DFT results

With DD-PBE0 on HSE06 geometries, we obtain for Hf-site Ta (Ta<sub>Hf</sub>) in ferroelectric orthorhombic HfO<sub>2</sub> (charge -2, spin 1/2, about C1 symmetry, nucleus: O with 4 Hf at 2.13 to 2.25 Å, 3.67 Å from the atom with the most spin) (remark: this charge is never the stable one; the electron may be partly the host's own) a ¹⁷O Fermi contact term of -5.23 MHz, a uniaxial hyperfine constant b of the oxygen-17 nucleus (A∥ = a + 2b) of -1.43 MHz, a ¹⁷O quadrupolar coupling constant C<sub>Q</sub> of -1.57 MHz and a Voronoi atomic spin population ρ of 0.020 electrons.
With r2SCAN, we obtain for O diffusion along the coherent interface of W(001) with TiN(001) (matched at 1:1 surface cells, rotated by 0°, TiN strained by 5.9% and 5.9%) (remark: this method missed its lab check; an idealized interface) an energy of substitutional O above the most favourable O configuration there of 1.35 eV and an energy of the O interstitial relative to the lowest-energy O configuration there of 0.00 eV.
Calculations on an O atom (neighbours In at 2.10 Å (which has 5 O), In at 2.17 Å (5 O), In at 2.27 Å (6 O), In at 2.34 Å (5 O); 2.79 Å from the defect) at an O vacancy with one H 3.6 Å away (charge 0; as H on metal; the missing O was bonded to 4 In; the metals nearest to the vacant site are In at 2.0 Å, In at 2.2 Å, In at 2.4 Å, In at 2.5 Å and In at 3.5 Å) in non-crystalline In-Zn oxide of metal composition In:Zn = 5:1 with LAK on r2SCAN geometries (remark: not checked against measurements; a learned potential made the glass; it may ionize in a larger cell; this form is never the stable one in HSE06) yield a ¹⁷O a<sub>iso</sub> of -42.4 MHz, a principal ¹⁷O HFCC (smallest in magnitude) of -35.0 MHz, a ¹⁷O hyperfine principal value (intermediate in magnitude) of -35.5 MHz and a principal ¹⁷O HFCC (largest in magnitude) of -56.6 MHz.
Calculations on a Ge vacancy near the SiO<sub>2</sub>/Si<sub>0.5</sub>Ge<sub>0.5</sub>(001) interface (Si<sub>0.5</sub>Ge<sub>0.5</sub> strained to Si) (2.0 Å into Si<sub>0.5</sub>Ge<sub>0.5</sub> from interface no. 2, site having 1 Ge and 3 Si atoms as bonding partners) with HISS (remark: one site in one model; one charge is only metastable; a nearby site is lower; a lower state of another sort isn't counted; the defect moves or rebonds away from this site; includes a wider rearrangement of the stack; not converged with the cell's size; the same calculation in HSE06 missed its lab check) yield an E(-1/-2) − E<sub>V</sub>, with E<sub>V</sub> of Si<sub>0.5</sub>Ge<sub>0.5</sub> of 1.19 eV.
With harmonic transition-state theory on optB88-vdW//rev-vdW-DF2, we obtain for N<sub>2</sub>H<sub>4</sub>(a) → NH<sub>2</sub>NH(a) + H(a) on the Mo(110) surface with a preadsorbed iodine density of 6.2 atoms/nm² (slab area 1.12 × 10⁻¹⁴ cm² per cell) (remark: the same calculation in rev-vdW-DF2 missed its lab check on clean surfaces' barriers) a 200 °C forward rate constant, log10(k/s⁻¹) of 6.0, a 300 °C forward rate constant, log10(k/s⁻¹) of 7.3, a 400 °C forward rate constant, log10(k/s⁻¹) of 8.1 and a log10 of the reverse rate coefficient in s⁻¹ per surface site at 300 °C, for unit coverages of the reacting species of -1.5.
With r2SCAN on HSE06 geometries, we obtain for Ga-site Os (Os<sub>Ga</sub>) in monoclinic Ga<sub>2</sub>O<sub>3</sub> (charge +1, spin 1, on the Ga site with 6 O at a mean 2.00 Å, about Cs symmetry, nucleus: Ga with 6 O at 1.92 to 2.09 Å, 3.11 Å from the atom with the most spin, mean of 2 alike) a ⁶⁹Ga quadrupole coupling constant of 10.1 MHz and a Voronoi atomic spin population ρ of -0.002 electrons.
Calculations on interstitial H (H<sub>i</sub>) in gallium antimonide GaSb (charge +1, C3v symmetry, atom: the defect's H, with 1 Sb and 1 Ga as neighbours) with r2SCAN yield an Einstein frequency along the stiffest axis (all other atoms fixed) of 1778 1/cm, an Einstein-oscillator wavenumber ν̃_E for one atom vibrating along its second-stiffest axis in an otherwise rigid lattice of 327 1/cm and an Einstein-oscillator wavenumber ν̃_E for one atom vibrating along its axis of smallest force constant in an otherwise rigid lattice of 325 1/cm.
With harmonic transition-state theory on rev-vdW-DF2, we obtain for the surface reaction Al(C<sub>2</sub>H<sub>5</sub>)<sub>3</sub>Br* + ZrBr<sub>3</sub>* → Al(C<sub>2</sub>H<sub>5</sub>)<sub>2</sub>Br* + Zr(C<sub>2</sub>H<sub>5</sub>)Br<sub>3</sub>* on Al-terminated D0_23-ZrAl<sub>3</sub>(110) (remark: this method missed its lab check on barriers) a log10 of the forward rate constant in s⁻¹ at 200 °C, per site at unit coverages of 8.6, a log10 of the forward rate constant in s⁻¹ at 300 °C, per site at unit coverages of 9.2, a log10 of the forward rate constant in s⁻¹ at 400 °C, per site at unit coverages of 9.7 and a log10 of the reverse rate coefficient in s⁻¹ per surface site at 300 °C, for unit coverages of the reacting species of 1.1.